Calculated properties

rhombohedral ordered Cd0.5Zn0.5Te0.5Se0.5 (space group R3m) was studied in r2SCAN+rVV10, where its magnetic moment equals 0.00 μB/atom. cubic ScCo (space group Pm-3m) was studied in DFT-r2SCAN, where its magnetic moment equals 0.00 μB/atom. Within HSE06+D3, rhombohedral GeSb2I2 (space group R-3m) is found to have a magnetic moment of 0.00 μB/atom. orthorhombic ordered ZnI2.5Cl0.5 (space group Pmma) was studied in r2SCANh, where its magnetic moment equals 0.00 μB/atom. hexagonal ScW2C3 (space group P63/mmc) was studied in DFT-r2SCAN, where its magnetic moment equals 0.00 μB/atom. Within DFT-r2SCAN, cubic Pb2LaAl3O8 (space group Pn-3m) is found to have a magnetic moment of 0.00 μB/atom. cubic Nb6GaAs (space group Pm-3) was studied in r2SCAN+rVV10, where its magnetic moment equals 0.00 μB/atom. Within DFT-r2SCAN, monoclinic Cd3Sb2O8 (space group C2/m) is found to have a magnetic moment of 0.00 μB/atom.